We ran PET-OMat-S (machine-learned potential) on the neutral point defect Co_Nb (site 2 of 2) in rhombohedral Co12 Nb2 Ta1 Ti1 [R3m] (48-atom cell, from the pure elements) (remark: doubtful: the cells may differ in a second way, such as a distortion that only some of them made, so their differences needn't come from the stated change) and found that its E_f is 1.57 eV.

We ran r2SCAN+SOC on the neutral point defect Pt_Zr in hexagonal Ga2 Pd1 Pt1 Zr2 [P-6m2] (36-atom cell, from the pure elements) (remark: doubtful: it includes the strain energy of another functional's geometry) and found that its E_f is 1.09 eV.

When a neutral Pt vacancy (site 3 of 3) in Y2Pt4InGa3 [P-4m2] (30-atom cell, from the pure elements) is calculated with DFT (LDA) (remark: doubtful: it includes the strain energy of another functional's geometry), the E_f is 1.91 eV.

When a neutral Co-on-Sc antisite in Sc3Co2In4 [P-6] (27-atom cell, from the pure elements) is calculated with hybrid DFT (HSE06) (remark: doubtful: it includes the strain energy of another functional's geometry), the E_f is 1.55 eV.

We ran MACE-MPA-0 (machine-learned potential) on the neutral point defect O_i in monoclinic Ag1 Pt3 [C2/m] (36-atom cell, Ag-rich) and found that its E_f is 1.06 eV.

When a neutral In-on-Sc antisite (site 1 of 2) in Y3Sc2In2N7 [R3m] (42-atom cell, from the pure elements) is calculated with PET-OMat-S (machine-learned potential), the E_f is 4.28 eV.

We ran rVV10 on the neutral point defect Vac_Mo (site 2 of 2) in trigonal Mo2 Nb1 Se2 Te4 [P3m1] (36-atom cell, from the pure elements) and found that its E_f is 2.52 eV.

When the neutral point defect Vac_Pd (site 3 of 3) in orthorhombic Al1 Pd5 Pt2 [Pbam] (32-atom cell, from the pure elements) is calculated with hybrid DFT (HSE06) (remark: doubtful: it includes the strain energy of another functional's geometry), the E_f is 1.42 eV.

We ran DFT (PBEsol) on the neutral point defect F_i in trigonal Ba3 Nb2 O9 Ti1 [P-3m1] (30-atom cell, from the pure elements) and found that its E_f is -0.75 eV.

When the neutral point defect Cu_i in orthorhombic ordered In0.25Ga0.75As0.75Sb0.25 [Amm2] (32-atom cell, from the pure elements) is calculated with GAM (remark: doubtful: it includes the strain energy of another functional's geometry), the E_f is 2.14 eV.

We ran PET-MAD-S 1.6 (machine-learned potential) on the neutral point defect La_Y (site 1 of 2) in tetragonal La1 Pd12 Y3 [P4/mmm] (32-atom cell, from the pure elements) and found that its E_f is 0.17 eV.

We ran DFT (PBEsol) on a neutral W-on-V antisite in V2WSi6 [C222] (36-atom cell, from the pure elements) and found that its E_f is 0.55 eV.

We ran DFT (PBEsol) on the neutral point defect Zn_Mg (site 2 of 3) in trigonal ordered Mg0.375Cd0.125Zn0.5O [P3m1] (48-atom cell, from the pure elements) and found that its E_f is 2.34 eV.

When the neutral point defect Zr_i in tetragonal Ga1 Zn1 Zr4 [I422] (24-atom cell, from the pure elements) is calculated with DFT (r2SCAN), the E_f is 3.89 eV.

When the neutral point defect Fe_Cr in tetragonal C1 Cr1 Fe2 Ga1 [P4/mmm] (30-atom cell, from the pure elements) is calculated with PET-OMat-S (machine-learned potential), the E_f is 0.00 eV.

When the neutral point defect C_i in rhombohedral Al3 Au1 Sc2 [R-3m] (24-atom cell, from the pure elements) is calculated with DFT (PBEsol), the E_f is 1.37 eV.

When a neutral Ni vacancy (site 2 of 3) in TiNi7 [P-6m2] (24-atom cell, Ni-rich) is calculated with r2SCAN+rVV10 (remark: doubtful: it includes the strain energy of another functional's geometry), the E_f is 1.58 eV.

When the neutral point defect Vac_Pt (site 1 of 4) in tetragonal Al1 Nb2 Pt9 [P4/mmm] (24-atom cell, from the pure elements) is calculated with DFT (r2SCAN), the E_f is 1.41 eV.

When the neutral point defect Vac_Ga (site 3 of 4) in triclinic ordered In0.5Ga0.5S0.25Se0.75 [P1] (32-atom cell, from the pure elements) is calculated with mBEEF (remark: doubtful: it includes the strain energy of another functional's geometry), the E_f is 2.22 eV.

When a neutral P-on-Sb antisite (site 4 of 7) in In4Ga4PSb7 [Pm] (32-atom cell, from the pure elements) is calculated with hybrid DFT (HSE06) (remark: doubtful: it includes the strain energy of another functional's geometry), the E_f is -0.07 eV.

When a neutral Rb interstitial in Rb3NaRu2O8 [P-3m1] (28-atom cell, from the pure elements) is calculated with hybrid DFT (HSE06) (remark: doubtful: it includes the strain energy of another functional's geometry), the E_f is 2.44 eV.

When the neutral point defect Vac_La (next to 5 Ga and 2 Rh) in orthorhombic Ga3 La4 Rh1 [Pmm2] (32-atom cell, from the pure elements) is calculated with DFT (PBEsol), the E_f is 2.64 eV.

When the neutral point defect Ni_Sb (site 2 of 3) in monoclinic Nb3 Ni5 Sb5 [C2] (26-atom cell, from the pure elements) is calculated with rev-vdW-DF2 (remark: doubtful: it includes the strain energy of another functional's geometry), the E_f is 3.31 eV.

We ran DFT (PBEsol) on a neutral Hf-on-Ir antisite in Hf2IrAl3 [R-3m] (24-atom cell, from the pure elements) and found that its E_f is 2.79 eV.